Relaxed structures from a DFT study of Mn at the Σ13 (510)[001] symmetric tilt grain boundary in bcc Mo

They can include metastable forms and reference structures, such as a clean host or a free molecule. Learned potentials proposed many of the starting structures, and made any amorphous part.

A periodic cell (1 Mn and 125 Mo atoms, net moment 2.4 μB), relaxed in r2SCAN with the first 18 atoms held:
126
Lattice="4.7262 8.0329 0 -4.7262 8.0329 0 0 0 26.3832" pbc="T T T"
Mo -3.151 6.823 0
Mo 0 6.823 0
Mo 3.151 6.823 0
Mo -3.151 9.971 0
Mo 0 9.97 0
Mo 3.151 9.97 0
Mo 0 3.778 1.269
Mo -1.575 11.81 1.269
Mo 1.575 11.81 1.269
Mo 0 0.577 1.606
Mo -1.575 8.61 1.606
Mo 1.575 8.61 1.606
Mo 0 0.577 24.777
Mo -1.575 8.61 24.777
Mo 1.575 8.61 24.777
Mo 0 3.778 25.114
Mo -1.575 11.81 25.114
Mo 1.575 11.81 25.114
Mo -1.575 5.63 2.201
Mo 1.576 5.631 2.197
Mo 0 13.663 2.2
Mo -3.151 10.496 2.983
Mo 0 10.494 2.98
Mo 3.15 10.494 2.98
Mo -3.15 7.411 3.457
Mo 0 7.411 3.461
Mo 3.151 7.411 3.461
Mo 0 4.348 4.176
Mo -1.576 12.381 4.176
Mo 1.575 12.381 4.178
Mo 0.001 1.227 4.746
Mo -1.576 9.26 4.747
Mo 1.576 9.26 4.748
Mo -1.575 6.184 5.34
Mo 1.575 6.185 5.335
Mo -0.001 14.217 5.34
Mo -1.576 3.087 5.999
Mo 1.574 3.092 6.008
Mo -0.001 11.121 5.998
Mo -3.152 8.038 6.602
Mo -0.002 8.037 6.606
Mo 3.15 8.037 6.607
Mo 0 4.95 7.208
Mo -1.577 12.983 7.208
Mo 1.575 12.984 7.213
Mo 0 1.854 7.872
Mo -1.579 9.887 7.872
Mo 1.574 9.892 7.876
Mo -1.578 6.814 8.458
Mo 1.574 6.814 8.454
Mo 0 14.847 8.457
Mo -1.572 3.69 9.038
Mo -0.007 11.723 9.037
Mo 1.573 3.694 9.068
Mo -3.152 8.663 9.752
Mo -0.003 8.669 9.751
Mo 3.15 8.67 9.752
Mo -3.154 5.565 10.229
Mo -0.007 5.587 10.217
Mo 3.152 5.588 10.216
Mo 0.013 2.401 11.015
Mo -1.595 10.433 11.014
Mo 1.571 10.441 11.016
Mo -1.576 7.448 11.588
Mo 1.576 7.438 11.574
Mo 0.002 15.481 11.588
Mo -1.544 4.242 11.936
Mn 1.571 4.306 11.857
Mo -0.046 12.277 11.935
Mo -3.15 9.217 13.15
Mo -3.149 6.079 13.189
Mo 0.01 6.089 13.181
Mo 3.145 6.091 13.181
Mo 0.004 9.238 13.196
Mo 3.149 9.239 13.195
Mo 1.583 4.219 14.356
Mo -1.583 4.251 14.46
Mo 0.026 12.284 14.459
Mo -1.576 7.45 14.79
Mo 1.58 7.434 14.784
Mo 0.011 15.482 14.79
Mo 0.009 2.402 15.364
Mo -1.572 10.435 15.364
Mo 1.582 10.418 15.375
Mo 0.017 5.548 16.145
Mo 3.144 5.548 16.143
Mo -3.146 5.57 16.169
Mo 0.004 8.642 16.635
Mo 3.155 8.642 16.635
Mo -3.147 8.65 16.635
Mo 1.579 3.676 17.332
Mo -1.571 3.677 17.353
Mo 0.004 11.71 17.353
Mo -1.57 6.802 17.923
Mo 1.579 6.797 17.918
Mo 0.002 14.835 17.923
Mo 0.003 1.844 18.511
Mo -1.572 9.877 18.511
Mo 1.578 9.875 18.512
Mo 0.003 4.941 19.168
Mo -1.573 12.974 19.168
Mo 1.578 12.973 19.175
Mo -3.148 8.027 19.778
Mo 0.003 8.026 19.778
Mo 3.154 8.026 19.778
Mo -1.572 3.079 20.386
Mo 1.579 3.079 20.382
Mo 0.004 11.112 20.386
Mo -1.571 6.177 21.045
Mo 1.579 6.176 21.045
Mo 0.003 14.209 21.045
Mo 0.003 1.219 21.636
Mo -1.573 9.252 21.636
Mo 1.578 9.252 21.636
Mo 0.002 4.343 22.206
Mo -1.573 12.376 22.205
Mo 1.577 12.376 22.207
Mo -3.149 7.409 22.924
Mo 0.002 7.408 22.923
Mo 3.152 7.408 22.923
Mo -3.149 10.492 23.403
Mo 0.002 10.491 23.403
Mo 3.153 10.491 23.403
Mo -1.574 5.629 24.185
Mo 1.577 5.629 24.185
Mo 0 13.662 24.185

A periodic cell (1 Mn and 126 Mo atoms, net moment 0.6 μB), relaxed in r2SCAN with the first 18 atoms held:
127
Lattice="4.7262 8.0329 0 -4.7262 8.0329 0 0 0 26.3832" pbc="T T T"
Mo -3.151 6.823 0
Mo 0 6.823 0
Mo 3.151 6.823 0
Mo -3.151 9.971 0
Mo 0 9.97 0
Mo 3.151 9.97 0
Mo 0 3.778 1.269
Mo -1.575 11.81 1.269
Mo 1.575 11.81 1.269
Mo 0 0.577 1.606
Mo -1.575 8.61 1.606
Mo 1.575 8.61 1.606
Mo 0 0.577 24.777
Mo -1.575 8.61 24.777
Mo 1.575 8.61 24.777
Mo 0 3.778 25.114
Mo -1.575 11.81 25.114
Mo 1.575 11.81 25.114
Mo -1.576 5.632 2.177
Mo 1.574 5.631 2.177
Mo -0.001 13.663 2.181
Mo -3.151 10.491 2.964
Mo 0 10.492 2.968
Mo 3.151 10.492 2.964
Mo -3.15 7.408 3.437
Mo 0 7.409 3.438
Mo 3.15 7.408 3.438
Mo -0.001 4.35 4.153
Mo -1.576 12.38 4.152
Mo 1.575 12.38 4.152
Mo -0.001 1.221 4.713
Mo -1.575 9.257 4.722
Mo 1.575 9.257 4.722
Mo -1.577 6.183 5.305
Mo 1.576 6.183 5.304
Mo -0.001 14.215 5.311
Mo -1.579 3.086 5.957
Mo 1.576 3.087 5.957
Mo -0.001 11.122 5.97
Mo -3.149 8.035 6.568
Mo -0.001 8.036 6.57
Mo 3.146 8.035 6.569
Mo -0.002 4.958 7.172
Mo -1.575 12.985 7.173
Mo 1.571 12.985 7.173
Mo -0.002 1.845 7.791
Mo -1.575 9.885 7.828
Mo 1.57 9.886 7.828
Mo -1.578 6.816 8.413
Mo 1.573 6.816 8.413
Mo -0.002 14.839 8.42
Mo -1.584 3.695 8.961
Mo 1.578 3.694 8.96
Mo -0.003 11.725 8.996
Mo -3.14 8.654 9.695
Mo -0.003 8.654 9.711
Mo 3.135 8.655 9.696
Mo -3.164 5.589 10.187
Mo -0.004 5.587 10.186
Mo 3.157 5.589 10.185
Mo -0.005 2.388 10.786
Mo -1.574 10.433 10.951
Mo 1.564 10.434 10.95
Mo -1.567 7.448 11.566
Mo 1.565 7.448 11.566
Mo -0.001 15.51 11.562
Mo -1.641 4.305 11.835
Mo 1.63 4.306 11.832
Mo -0.009 12.293 11.922
Mn -0.005 3.149 13.19
Mo -3.156 6.116 13.192
Mo 0 6.076 13.192
Mo 3.157 6.115 13.192
Mo -3.151 9.288 13.198
Mo -0.002 9.251 13.196
Mo 3.147 9.287 13.207
Mo 1.638 4.304 14.547
Mo 0.008 12.295 14.462
Mo -1.631 4.309 14.552
Mo -1.563 7.448 14.818
Mo 1.568 7.446 14.819
Mo 0.002 15.51 14.822
Mo -1.565 10.436 15.433
Mo 1.573 10.435 15.435
Mo 0.003 2.39 15.599
Mo -3.158 5.589 16.198
Mo 0.003 5.587 16.198
Mo 3.163 5.589 16.197
Mo -3.134 8.655 16.686
Mo 0.002 8.654 16.672
Mo 3.14 8.654 16.686
Mo -1.579 3.695 17.425
Mo 1.583 3.695 17.423
Mo 0.002 11.725 17.388
Mo -1.573 6.818 17.971
Mo 1.578 6.818 17.971
Mo 0.002 14.841 17.964
Mo 0.002 1.846 18.592
Mo -1.571 9.886 18.555
Mo 1.575 9.887 18.555
Mo 0.002 4.959 19.211
Mo -1.571 12.986 19.21
Mo 1.575 12.986 19.21
Mo -3.146 8.035 19.815
Mo 0.002 8.037 19.814
Mo 3.15 8.035 19.815
Mo -1.575 3.087 20.428
Mo 1.58 3.087 20.428
Mo 0.003 11.123 20.415
Mo -1.574 6.183 21.079
Mo 1.579 6.183 21.08
Mo 0.002 14.215 21.073
Mo 0.002 1.22 21.67
Mo -1.573 9.256 21.661
Mo 1.577 9.256 21.661
Mo 0.002 4.349 22.231
Mo -1.574 12.38 22.231
Mo 1.577 12.381 22.232
Mo -3.148 7.409 22.946
Mo 0.002 7.41 22.946
Mo 3.152 7.409 22.946
Mo -3.149 10.492 23.42
Mo 0.002 10.493 23.416
Mo 3.152 10.492 23.42
Mo -1.574 5.631 24.205
Mo 1.575 5.631 24.207
Mo 0.001 13.664 24.203

A periodic cell (1 Mn and 125 Mo atoms, net moment 2.5 μB), relaxed in r2SCAN with the first 18 atoms held:
126
Lattice="4.7262 8.0329 0 -4.7262 8.0329 0 0 0 26.3832" pbc="T T T"
Mo -3.151 6.823 0
Mo 0 6.823 0
Mo 3.151 6.823 0
Mo -3.151 9.971 0
Mo 0 9.97 0
Mo 3.151 9.97 0
Mo 0 3.778 1.269
Mo -1.575 11.81 1.269
Mo 1.575 11.81 1.269
Mo 0 0.577 1.606
Mo -1.575 8.61 1.606
Mo 1.575 8.61 1.606
Mo 0 0.577 24.777
Mo -1.575 8.61 24.777
Mo 1.575 8.61 24.777
Mo 0 3.778 25.114
Mo -1.575 11.81 25.114
Mo 1.575 11.81 25.114
Mo -1.576 5.629 2.2
Mo 1.575 5.629 2.2
Mo -0.001 13.662 2.199
Mo -3.153 10.492 2.982
Mo -0.001 10.492 2.981
Mo 3.15 10.492 2.981
Mo -3.151 7.408 3.462
Mo -0.001 7.408 3.46
Mo 3.15 7.408 3.462
Mo -0.002 4.345 4.181
Mo -1.577 12.378 4.177
Mo 1.574 12.377 4.177
Mo -0.002 1.222 4.746
Mo -1.577 9.255 4.749
Mo 1.574 9.255 4.749
Mo -1.577 6.179 5.34
Mo 1.572 6.179 5.34
Mo -0.003 14.213 5.339
Mo -1.578 3.083 6.002
Mo 1.57 3.083 6.003
Mo -0.004 11.115 6
Mo -3.153 8.03 6.607
Mo -0.004 8.029 6.606
Mo 3.146 8.03 6.607
Mo -0.004 4.948 7.227
Mo -1.58 12.976 7.211
Mo 1.572 12.976 7.211
Mo -0.005 1.848 7.87
Mo -1.581 9.879 7.875
Mo 1.57 9.88 7.874
Mo -1.577 6.803 8.464
Mo 1.568 6.803 8.463
Mo -0.005 14.837 8.463
Mo -1.582 3.684 9.041
Mo 1.57 3.684 9.042
Mo -0.006 11.716 9.036
Mo -3.157 8.655 9.748
Mo 3.146 8.655 9.749
Mo -0.006 8.648 9.754
Mo -3.156 5.568 10.223
Mo 3.141 5.569 10.223
Mo -0.007 5.573 10.278
Mo -0.01 2.39 11.012
Mo -1.585 10.428 11.007
Mo 1.564 10.428 11.007
Mo -1.582 7.452 11.594
Mo 1.576 7.452 11.592
Mo -0.002 15.48 11.592
Mo -1.586 4.244 11.941
Mo 1.557 4.244 11.941
Mo -0.015 12.281 11.931
Mo -3.139 6.085 13.192
Mn 0.001 6.097 13.192
Mo 3.141 6.086 13.192
Mo -3.153 9.223 13.192
Mo 0 9.17 13.19
Mo 3.152 9.223 13.191
Mo -1.555 4.245 14.444
Mo 1.587 4.245 14.444
Mo 0.016 12.281 14.453
Mo -1.572 7.451 14.791
Mo 1.586 7.453 14.791
Mo 0.007 15.48 14.792
Mo 0.011 2.39 15.37
Mo -1.563 10.428 15.376
Mo 1.586 10.428 15.377
Mo 0.009 5.574 16.106
Mo -3.14 5.568 16.161
Mo 3.158 5.568 16.161
Mo 0.006 8.647 16.629
Mo -3.145 8.654 16.634
Mo 3.159 8.654 16.635
Mo -1.569 3.684 17.342
Mo 1.584 3.684 17.343
Mo 0.007 11.716 17.348
Mo -1.567 6.804 17.921
Mo 1.578 6.804 17.921
Mo 0.006 14.838 17.922
Mo 0.006 1.849 18.513
Mo -1.57 9.88 18.508
Mo 1.581 9.88 18.509
Mo 0.005 4.949 19.155
Mo -1.571 12.976 19.172
Mo 1.581 12.976 19.172
Mo -3.144 8.03 19.776
Mo 0.005 8.029 19.777
Mo 3.155 8.03 19.776
Mo -1.569 3.082 20.382
Mo 1.579 3.083 20.382
Mo 0.005 11.115 20.384
Mo -1.57 6.179 21.044
Mo 1.579 6.179 21.044
Mo 0.005 14.212 21.045
Mo 0.004 1.221 21.637
Mo -1.572 9.254 21.634
Mo 1.58 9.254 21.634
Mo 0.004 4.345 22.202
Mo -1.572 12.378 22.206
Mo 1.58 12.378 22.206
Mo -3.148 7.41 22.922
Mo 0.003 7.409 22.924
Mo 3.153 7.41 22.922
Mo -3.149 10.493 23.402
Mo 0.002 10.492 23.402
Mo 3.154 10.493 23.402
Mo -1.574 5.629 24.183
Mo 1.577 5.629 24.183
Mo 0.002 13.663 24.184

A periodic cell (1 Mn and 125 Mo atoms, net moment 2.8 μB), relaxed in r2SCAN with the first 18 atoms held:
126
Lattice="4.7262 8.0329 0 -4.7262 8.0329 0 0 0 26.3832" pbc="T T T"
Mo -3.151 6.823 0
Mo 0 6.823 0
Mo 3.151 6.823 0
Mo -3.151 9.971 0
Mo 0 9.97 0
Mo 3.151 9.97 0
Mo 0 3.778 1.269
Mo -1.575 11.81 1.269
Mo 1.575 11.81 1.269
Mo 0 0.577 1.606
Mo -1.575 8.61 1.606
Mo 1.575 8.61 1.606
Mo 0 0.577 24.777
Mo -1.575 8.61 24.777
Mo 1.575 8.61 24.777
Mo 0 3.778 25.114
Mo -1.575 11.81 25.114
Mo 1.575 11.81 25.114
Mo -1.576 5.63 2.2
Mo 1.574 5.63 2.2
Mo -0.001 13.664 2.198
Mo -3.153 10.494 2.98
Mo -0.001 10.495 2.981
Mo 3.151 10.495 2.979
Mo -3.15 7.411 3.46
Mo 0 7.411 3.456
Mo 3.15 7.411 3.459
Mo -0.001 4.352 4.186
Mo -1.578 12.381 4.175
Mo 1.575 12.38 4.176
Mo -0.001 1.229 4.744
Mo -1.577 9.26 4.748
Mo 1.575 9.259 4.747
Mo -1.575 6.183 5.335
Mo 1.572 6.183 5.335
Mo -0.002 14.217 5.339
Mo -1.577 3.089 5.998
Mo 1.572 3.09 5.998
Mo -0.003 11.122 6
Mo -3.156 8.039 6.6
Mo -0.003 8.033 6.6
Mo 3.151 8.039 6.6
Mo -0.002 4.957 7.25
Mo -1.579 12.985 7.206
Mo 1.574 12.985 7.206
Mo -0.004 1.852 7.874
Mo -1.578 9.893 7.868
Mo 1.571 9.893 7.868
Mo -1.59 6.826 8.436
Mo 1.582 6.826 8.437
Mo -0.004 14.84 8.455
Mo -1.58 3.69 9.032
Mo 1.572 3.69 9.033
Mo -0.004 11.719 9.034
Mo -0.004 8.634 9.745
Mo -3.155 8.654 9.735
Mo 3.147 8.654 9.736
Mo -3.138 5.576 10.212
Mn -0.006 5.639 10.203
Mo 3.129 5.576 10.212
Mo -0.007 2.389 10.994
Mo -1.585 10.432 11.01
Mo 1.571 10.431 11.01
Mo -1.584 7.464 11.585
Mo 1.582 7.464 11.585
Mo -0.001 15.488 11.586
Mo -1.565 4.244 11.897
Mo 1.545 4.242 11.897
Mo -0.011 12.28 11.926
Mo 0.001 6.071 13.132
Mo -3.148 6.089 13.18
Mo 3.151 6.089 13.18
Mo -3.153 9.24 13.197
Mo 0 9.232 13.199
Mo 3.152 9.239 13.198
Mo -1.576 4.231 14.424
Mo 1.6 4.231 14.423
Mo 0.013 12.277 14.45
Mo -1.565 7.433 14.785
Mo 1.578 7.434 14.786
Mo 0.007 15.477 14.793
Mo 0.009 2.397 15.376
Mo -1.564 10.418 15.381
Mo 1.582 10.419 15.382
Mo 0.007 5.557 16.137
Mo -3.142 5.559 16.153
Mo 3.155 5.559 16.152
Mo -3.145 8.643 16.635
Mo 0.005 8.64 16.636
Mo 3.156 8.643 16.635
Mo -1.569 3.677 17.347
Mo 1.58 3.677 17.347
Mo 0.006 11.708 17.354
Mo -1.569 6.798 17.921
Mo 1.579 6.798 17.921
Mo 0.005 14.832 17.923
Mo 0.005 1.842 18.514
Mo -1.571 9.873 18.513
Mo 1.58 9.874 18.514
Mo 0.004 4.939 19.166
Mo -1.572 12.972 19.171
Mo 1.58 12.972 19.171
Mo -3.146 8.024 19.779
Mo 0.004 8.024 19.779
Mo 3.155 8.024 19.778
Mo -1.57 3.077 20.385
Mo 1.58 3.077 20.385
Mo 0.005 11.11 20.386
Mo -1.571 6.174 21.045
Mo 1.58 6.174 21.045
Mo 0.005 14.207 21.046
Mo 0.004 1.217 21.637
Mo -1.572 9.25 21.637
Mo 1.579 9.25 21.637
Mo 0.003 4.342 22.205
Mo -1.573 12.375 22.206
Mo 1.579 12.375 22.207
Mo -3.148 7.407 22.924
Mo 0.002 7.407 22.924
Mo 3.153 7.407 22.924
Mo -3.149 10.49 23.404
Mo 0.003 10.49 23.403
Mo 3.153 10.49 23.404
Mo -1.574 5.629 24.184
Mo 1.577 5.628 24.184
Mo 0.001 13.662 24.185

A periodic cell (1 Mn and 125 Mo atoms, net moment 3.1 μB), relaxed in r2SCAN with the first 18 atoms held:
126
Lattice="4.7262 8.0329 0 -4.7262 8.0329 0 0 0 26.3832" pbc="T T T"
Mo -3.151 6.823 0
Mo 0 6.823 0
Mo 3.151 6.823 0
Mo -3.151 9.971 0
Mo 0 9.97 0
Mo 3.151 9.97 0
Mo 0 3.778 1.269
Mo -1.575 11.81 1.269
Mo 1.575 11.81 1.269
Mo 0 0.577 1.606
Mo -1.575 8.61 1.606
Mo 1.575 8.61 1.606
Mo 0 0.577 24.777
Mo -1.575 8.61 24.777
Mo 1.575 8.61 24.777
Mo 0 3.778 25.114
Mo -1.575 11.81 25.114
Mo 1.575 11.81 25.114
Mo -1.576 5.63 2.196
Mo 1.575 5.63 2.197
Mo -0.001 13.662 2.196
Mo -3.152 10.493 2.978
Mo -0.001 10.492 2.979
Mo 3.15 10.493 2.978
Mo -3.151 7.409 3.455
Mo -0.001 7.408 3.458
Mo 3.15 7.409 3.455
Mo -0.001 4.346 4.173
Mo -1.577 12.379 4.174
Mo 1.575 12.379 4.175
Mo -0.001 1.227 4.746
Mo -1.576 9.256 4.742
Mo 1.575 9.256 4.742
Mo -1.576 6.18 5.336
Mo 1.573 6.18 5.336
Mo -0.001 14.214 5.333
Mo -1.578 3.085 5.993
Mo 1.574 3.085 5.993
Mo -0.002 11.117 5.998
Mo -3.154 8.03 6.591
Mo -0.002 8.034 6.6
Mo 3.149 8.029 6.591
Mo -0.002 4.946 7.204
Mo -1.577 12.98 7.205
Mo 1.572 12.98 7.205
Mo -0.003 1.855 7.876
Mo -1.58 9.885 7.863
Mo 1.573 9.885 7.863
Mo -1.577 6.811 8.451
Mo 1.571 6.811 8.451
Mo -0.003 14.838 8.453
Mo -1.582 3.686 9.031
Mo 1.575 3.687 9.031
Mo -0.004 11.718 9.031
Mo -3.143 8.637 9.711
Mo 3.137 8.636 9.71
Mo -0.003 8.664 9.743
Mo -3.157 5.569 10.224
Mo -0.004 5.578 10.208
Mo 3.148 5.569 10.224
Mn -0.006 2.313 11.008
Mo -1.618 10.436 11.002
Mo 1.604 10.435 11.002
Mo -1.576 7.463 11.584
Mo 1.576 7.463 11.584
Mo 0 15.534 11.584
Mo -1.561 4.26 11.915
Mo 1.538 4.259 11.917
Mo -0.01 12.272 11.924
Mo -3.153 6.099 13.185
Mo 0.003 6.101 13.183
Mo 3.158 6.099 13.185
Mo 0.001 9.244 13.217
Mo -3.146 9.244 13.253
Mo 3.148 9.244 13.253
Mo -1.577 4.258 14.432
Mo 1.605 4.259 14.433
Mo 0.013 12.297 14.455
Mo -1.567 7.454 14.794
Mo 1.582 7.454 14.795
Mo 0.008 15.485 14.806
Mo 0.01 2.406 15.372
Mo -1.562 10.435 15.383
Mo 1.583 10.435 15.383
Mo -3.143 5.574 16.164
Mo 0.008 5.565 16.157
Mo 3.16 5.574 16.164
Mo -3.145 8.656 16.644
Mo 0.007 8.652 16.644
Mo 3.159 8.656 16.644
Mo -1.567 3.685 17.349
Mo 1.581 3.685 17.35
Mo 0.007 11.717 17.36
Mo -1.569 6.807 17.928
Mo 1.581 6.807 17.928
Mo 0.005 14.841 17.932
Mo 0.005 1.851 18.518
Mo -1.57 9.882 18.52
Mo 1.581 9.882 18.52
Mo 0.005 4.946 19.176
Mo -1.571 12.979 19.177
Mo 1.581 12.979 19.177
Mo -3.145 8.031 19.786
Mo 0.005 8.03 19.785
Mo 3.155 8.031 19.786
Mo -1.57 3.083 20.389
Mo 1.581 3.083 20.389
Mo 0.005 11.116 20.391
Mo -1.57 6.18 21.05
Mo 1.58 6.18 21.05
Mo 0.005 14.213 21.052
Mo 0.004 1.222 21.64
Mo -1.571 9.254 21.641
Mo 1.58 9.254 21.64
Mo 0.004 4.345 22.21
Mo -1.572 12.378 22.209
Mo 1.579 12.379 22.209
Mo -3.148 7.409 22.928
Mo 0.003 7.409 22.927
Mo 3.153 7.409 22.928
Mo -3.148 10.492 23.405
Mo 0.003 10.492 23.406
Mo 3.153 10.493 23.405
Mo -1.574 5.63 24.189
Mo 1.577 5.63 24.188
Mo 0.002 13.663 24.189

A periodic cell (1 Mn and 125 Mo atoms, net moment 3 μB), relaxed in r2SCAN with the first 18 atoms held:
126
Lattice="4.7262 8.0329 0 -4.7262 8.0329 0 0 0 26.3832" pbc="T T T"
Mo -3.151 6.823 0
Mo 0 6.823 0
Mo 3.151 6.823 0
Mo -3.151 9.971 0
Mo 0 9.97 0
Mo 3.151 9.97 0
Mo 0 3.778 1.269
Mo -1.575 11.81 1.269
Mo 1.575 11.81 1.269
Mo 0 0.577 1.606
Mo -1.575 8.61 1.606
Mo 1.575 8.61 1.606
Mo 0 0.577 24.777
Mo -1.575 8.61 24.777
Mo 1.575 8.61 24.777
Mo 0 3.778 25.114
Mo -1.575 11.81 25.114
Mo 1.575 11.81 25.114
Mo -1.576 5.63 2.193
Mo 1.575 5.629 2.197
Mo 0 13.663 2.194
Mo -3.152 10.491 2.974
Mo -0.002 10.491 2.979
Mo 3.151 10.491 2.979
Mo -3.151 7.409 3.46
Mo -0.001 7.406 3.455
Mo 3.151 7.406 3.455
Mo -0.001 4.343 4.174
Mo -1.577 12.376 4.174
Mo 1.574 12.378 4.169
Mo -0.001 1.219 4.739
Mo -1.576 9.252 4.74
Mo 1.575 9.255 4.744
Mo -1.576 6.177 5.329
Mo 1.573 6.179 5.336
Mo -0.003 14.21 5.329
Mo -1.581 3.084 5.992
Mo 1.573 3.078 5.989
Mo 0 11.117 5.992
Mo -3.153 8.032 6.614
Mo 0 8.031 6.595
Mo 3.146 8.031 6.595
Mo 0.001 4.944 7.204
Mo -1.581 12.977 7.204
Mo 1.573 12.976 7.202
Mo -0.015 1.856 7.849
Mo -1.567 9.89 7.849
Mo 1.572 9.879 7.865
Mo -1.564 6.799 8.437
Mo -0.017 14.831 8.437
Mo 1.572 6.799 8.455
Mo 1.571 3.642 9.033
Mo -1.58 3.686 9.025
Mo -0.004 11.719 9.025
Mn -3.155 8.643 9.687
Mo -0.029 8.656 9.738
Mo 3.172 8.656 9.737
Mo -3.156 5.622 10.206
Mo -0.004 5.569 10.213
Mo 3.144 5.569 10.213
Mo -0.01 2.398 11.023
Mo -1.581 10.432 11.025
Mo 1.568 10.441 10.983
Mo -1.571 7.468 11.602
Mo 1.575 7.463 11.58
Mo -0.004 15.501 11.602
Mo -1.592 4.249 11.916
Mo 1.564 4.246 11.922
Mo -0.004 12.281 11.917
Mo -3.148 6.114 13.189
Mo 0.003 6.1 13.182
Mo 3.153 6.1 13.182
Mo -3.151 9.255 13.248
Mo -0.002 9.252 13.198
Mo 3.153 9.253 13.199
Mo -1.565 4.26 14.447
Mo 0.015 12.293 14.448
Mo 1.589 4.267 14.46
Mo -1.568 7.456 14.803
Mo 1.583 7.463 14.793
Mo 0.007 15.489 14.803
Mo 0.011 2.409 15.384
Mo -1.567 10.442 15.384
Mo 1.585 10.441 15.384
Mo -3.143 5.574 16.166
Mo 0.007 5.576 16.164
Mo 3.159 5.576 16.164
Mo -3.145 8.659 16.646
Mo 0.006 8.659 16.645
Mo 3.157 8.659 16.646
Mo -1.569 3.689 17.358
Mo 1.582 3.689 17.362
Mo 0.006 11.722 17.359
Mo -1.57 6.812 17.932
Mo 1.581 6.813 17.93
Mo 0.005 14.845 17.932
Mo 0.005 1.854 18.521
Mo -1.57 9.886 18.521
Mo 1.58 9.886 18.521
Mo 0.004 4.95 19.179
Mo -1.57 12.983 19.179
Mo 1.58 12.982 19.179
Mo -3.146 8.034 19.787
Mo 0.005 8.034 19.787
Mo 3.155 8.035 19.787
Mo -1.57 3.086 20.392
Mo 1.581 3.085 20.393
Mo 0.005 11.119 20.393
Mo -1.571 6.182 21.052
Mo 1.58 6.182 21.051
Mo 0.005 14.215 21.052
Mo 0.004 1.223 21.641
Mo -1.572 9.256 21.641
Mo 1.579 9.257 21.641
Mo 0.004 4.347 22.211
Mo -1.572 12.38 22.211
Mo 1.579 12.381 22.211
Mo -3.148 7.411 22.928
Mo 0.002 7.41 22.928
Mo 3.153 7.411 22.929
Mo -3.148 10.494 23.407
Mo 0.002 10.493 23.406
Mo 3.153 10.494 23.407
Mo -1.574 5.63 24.189
Mo 1.577 5.63 24.188
Mo 0.001 13.663 24.189

A periodic cell (1 Mn and 125 Mo atoms, net moment 3.5 μB), relaxed in r2SCAN with the first 18 atoms held:
126
Lattice="4.7262 8.0329 0 -4.7262 8.0329 0 0 0 26.3832" pbc="T T T"
Mo -3.151 6.823 0
Mo 0 6.823 0
Mo 3.151 6.823 0
Mo -3.151 9.971 0
Mo 0 9.97 0
Mo 3.151 9.97 0
Mo 0 3.778 1.269
Mo -1.575 11.81 1.269
Mo 1.575 11.81 1.269
Mo 0 0.577 1.606
Mo -1.575 8.61 1.606
Mo 1.575 8.61 1.606
Mo 0 0.577 24.777
Mo -1.575 8.61 24.777
Mo 1.575 8.61 24.777
Mo 0 3.778 25.114
Mo -1.575 11.81 25.114
Mo 1.575 11.81 25.114
Mo -1.576 5.629 2.189
Mo 1.575 5.629 2.19
Mo -0.001 13.661 2.19
Mo -3.152 10.489 2.973
Mo -0.001 10.489 2.975
Mo 3.15 10.489 2.975
Mo -0.001 7.404 3.45
Mo 3.15 7.405 3.45
Mo -3.151 7.404 3.451
Mo -0.002 4.342 4.167
Mo -1.576 12.374 4.168
Mo 1.574 12.373 4.166
Mo -0.002 1.216 4.734
Mo -1.577 9.249 4.734
Mo 1.574 9.25 4.737
Mo -1.577 6.173 5.324
Mo 1.573 6.174 5.326
Mo -0.003 14.206 5.324
Mo -1.579 3.078 5.988
Mo 1.572 3.077 5.981
Mo -0.004 11.11 5.988
Mo -3.154 8.024 6.591
Mo -0.003 8.022 6.588
Mo 3.147 8.023 6.587
Mo -0.004 4.939 7.198
Mo -1.579 12.972 7.198
Mo 1.572 12.972 7.195
Mo -0.006 1.841 7.842
Mo -1.579 9.874 7.841
Mo 1.57 9.874 7.857
Mo -1.578 6.795 8.439
Mo 1.571 6.798 8.449
Mo -0.006 14.827 8.439
Mo -1.582 3.678 9.022
Mo 1.57 3.672 9.007
Mo -0.004 11.71 9.021
Mo -3.156 8.633 9.721
Mo -0.002 8.645 9.721
Mo 3.143 8.645 9.722
Mo -3.157 5.555 10.212
Mo -0.005 5.56 10.215
Mo 3.142 5.561 10.214
Mo -0.019 2.389 10.943
Mo -1.576 10.424 10.942
Mo 1.566 10.416 10.995
Mo -1.56 7.443 11.562
Mo 1.574 7.448 11.596
Mo -0.018 15.475 11.563
Mo -1.592 4.233 11.932
Mo 1.561 4.238 11.916
Mo -0.012 12.264 11.931
Mo -3.149 6.13 13.193
Mo -0.001 6.071 13.193
Mo 3.157 6.069 13.192
Mo -0.039 9.213 13.191
Mo 3.191 9.21 13.191
Mn -3.149 9.352 13.192
Mo -1.562 4.232 14.454
Mo 1.591 4.238 14.47
Mo 0.017 12.266 14.454
Mo -1.552 7.443 14.821
Mo 1.584 7.449 14.788
Mo -0.01 15.476 14.822
Mo 0.002 2.39 15.44
Mo -1.555 10.423 15.441
Mo 1.586 10.416 15.388
Mo -3.142 5.554 16.172
Mo 0.011 5.56 16.17
Mo 3.157 5.56 16.17
Mo -3.144 8.632 16.662
Mo 0.009 8.644 16.662
Mo 3.155 8.644 16.662
Mo -1.569 3.678 17.363
Mo 1.583 3.672 17.378
Mo 0.009 11.71 17.364
Mo -1.568 6.796 17.945
Mo 1.582 6.8 17.935
Mo 0.005 14.829 17.945
Mo 0.005 1.841 18.541
Mo -1.569 9.874 18.542
Mo 1.581 9.875 18.526
Mo 0.005 4.939 19.185
Mo -1.57 12.973 19.185
Mo 1.581 12.972 19.187
Mo -3.146 8.024 19.793
Mo 0.006 8.022 19.796
Mo 3.156 8.023 19.797
Mo -1.57 3.078 20.396
Mo 1.581 3.077 20.404
Mo 0.005 11.11 20.397
Mo -1.57 6.172 21.06
Mo 1.581 6.174 21.058
Mo 0.005 14.205 21.06
Mo 0.004 1.215 21.649
Mo -1.571 9.248 21.649
Mo 1.58 9.249 21.646
Mo 0.004 4.342 22.216
Mo -1.571 12.374 22.215
Mo 1.58 12.374 22.217
Mo -3.148 7.405 22.933
Mo 0.003 7.406 22.934
Mo 3.154 7.406 22.934
Mo -3.148 10.489 23.411
Mo 0.003 10.489 23.408
Mo 3.154 10.49 23.408
Mo -1.574 5.629 24.195
Mo 1.577 5.628 24.194
Mo 0.001 13.662 24.194
